Stillinger-Weber (force field) predicts that Zn4S3Te (space group Cm) (-2% equibiaxial strain in (001)) has an energy relative to the unstrained structure of 7.593 meV per atom and an average in-plane normal stress (+ tensile, − compressive) of -2.781 GPa.